Calculated properties

Task: estimate the MACE-MPA-0+D3(BJ) (machine-learned potential) result for CdSSe4 (No. 31) (under uniaxial strain of -1.6% in the [100] direction).
Answer: energy relative to the unstrained cell 0.865 meV/atom and uniaxial stress, positive in tension -0.549 GPa

Q: What does PBE give for Mn3InN (No. 221)?
A: The spin polarisation near the Fermi level is -33.36 % and the largest spin moment on one atom is 1.225 μB.

Task: estimate the r²SCAN result for Al4ZrC4 (No. 164) (under an applied pressure of 4 GPa).
Answer: change in volume -2.058 %

Q: What does PBEsol give for BaSn2P2 (No. 139)?
A: The density of states within about 0.2 eV of the Fermi level is 0.425 states/eV per atom.

Task: estimate the HSE06+D3(BJ)-ATM result for zinc-blende GeC (under uniaxial strain of +3.6% in the [111] direction).
Answer: calculated smallest direct gap 3.708 eV

Task: estimate the revTPSS result for BaCaVO4 (I4mm) (on the lattice of SrCaVO4).
Answer: calculated band gap 0.00 eV

Q: What does PBE+U give for BiFe3O6 (No. 63)?
A: The formation energy is -1.60 eV per atom.

Task: estimate the PET-OMat-S (machine-learned potential) result for ordered PdNiGe0.5Si1.5 (No. 6) (remark: without LO-TO splitting).
Answer: highest zone-center phonon frequency 404 cm⁻¹

Q: What does PBE give for ordered Hf0.25Ti0.75O2 (No. 12) (+2.4% equibiaxial strain in (001))?
A: The calculated smallest direct gap is 1.847 eV.

Q: What does PBEsol give for CoNiCu2 (Pmmm)?
A: The density of states within about 0.2 eV of the Fermi level is 1.198 states/eV per atom, the mean Fermi velocity is 2.432 10⁵ m/s, the spin polarisation near the Fermi level is -67.14 % and the largest spin moment on one atom is 1.618 μB.

Task: estimate the PW91 result for HgGeBi2 (P3m1).
Answer: density of states within about 0.2 eV of the Fermi level 0.487 states/eV per atom and mean Fermi velocity 4.292 10⁵ m/s

Q: What does PBE give for Li2NiMn3O8 (No. 166) (+0.5% equibiaxial strain in (0001)) (remark: not the ground state)?
A: The lattice constant a is 5.800 Å, the lattice constant c is 14.46 Å, the density is 4.322 g/cm³, the mean distance to the nearest neighbour is 1.933 Å, the shortest distance from Mn to its first shell of neighbours is 1.912 Å and the longest distance from Mn to its first shell of neighbours is 1.958 Å.